First-principles data

formula	symmetry	method	shear modulus (Hill average) [GPa]	Young's modulus (Hill average) [GPa]	Poisson's ratio (Hill average)	longitudinal speed of sound in a polycrystal [km/s]	transverse speed of sound in a polycrystal [km/s]	elastic Debye temperature [K]
AgMnPO5	No. 2	MACE-MPA-0 (machine-learned potential)	21.23	54.61	0.286	3.885	2.127	307.5
IrPTe	No. 31	MACE-MPA-0 (machine-learned potential)	69.62	179.4	0.289	4.876	2.657	326.8